First-principles data

Task: estimate the LAK on r²SCAN geometries result for a Zn atom (bonded to 4 O; to 5 O without the defect; 3.90 Å from the defect) at an O vacancy holding two H (charge +2; as one H on metal and a hydroxyl; the missing O was bonded to 2 Ga and 1 Zn; nearest metals Ga at 1.9 Å, Ga at 1.9 Å, Zn at 2.6 Å, In at 3.6 Å and Ga at 3.8 Å) in low-density a-InGaZnO₄ (ρ = 5.24 g/cm³) (remark: such values missed their lab check; a learned potential made the glass).
Answer: quadrupole coupling C_Q of ⁶⁷Zn 23.9 MHz